Computed values

Crystal	Symmetry	Method	Result
Sc2BiAlO6	R3	SevenNet-l3i5 (machine-learned potential)	stiffness matrix element C44 68.12 GPa; polycrystalline Poisson's ratio ν (Hill average) 0.291; polycrystalline longitudinal sound velocity 6.308 km s⁻¹; isotropic aggregate VS 3.422 km s⁻¹; θD from the mean sound velocity 498.0 K
GeLi2MoO6	R-3	PET-OMat-S (machine-learned potential)	stiffness matrix element C44 111.6 GPa; polycrystalline Poisson's ratio ν (Hill average) 0.218; polycrystalline longitudinal sound velocity 7.794 km s⁻¹; isotropic aggregate VS 4.678 km s⁻¹; θD from the mean sound velocity 720.8 K
ordered MgS0.5Se0.25Te0.25	P3m1	PET-OMat-S (machine-learned potential)	stiffness matrix element C44 13.81 GPa; polycrystalline Poisson's ratio ν (Hill average) 0.350; polycrystalline longitudinal sound velocity 4.747 km s⁻¹; isotropic aggregate VS 2.280 km s⁻¹; θD from the mean sound velocity 255.6 K
Ge3S2Se	P-3m1	DFT-PBEsol	stiffness matrix element C44 73.28 GPa; polycrystalline Poisson's ratio ν (Hill average) 0.204; polycrystalline longitudinal sound velocity 5.255 km s⁻¹; isotropic aggregate VS 3.203 km s⁻¹; θD from the mean sound velocity 389.2 K
ordered Hg0.5Zn0.5S0.5Te0.5	P3m1	PET-OMat-S (machine-learned potential)	stiffness matrix element C44 14.87 GPa; polycrystalline Poisson's ratio ν (Hill average) 0.321; polycrystalline longitudinal sound velocity 3.331 km s⁻¹; isotropic aggregate VS 1.711 km s⁻¹; θD from the mean sound velocity 187.4 K
ordered W0.5Mo0.5Se3	P4/mmm	PET-MAD-S 1.6 (machine-learned potential)	stiffness matrix element C44 10.42 GPa
Ga2O5Zn2	P63/mmc	SevenNet-0 (machine-learned potential)	stiffness matrix element C44 45.80 GPa; polycrystalline Poisson's ratio ν (Hill average) 0.367; polycrystalline longitudinal sound velocity 6.174 km s⁻¹; isotropic aggregate VS 2.827 km s⁻¹; θD from the mean sound velocity 421.6 K
MgPb6Se7	R-3m	MACE-MPA-0 (machine-learned potential)	stiffness matrix element C44 32.02 GPa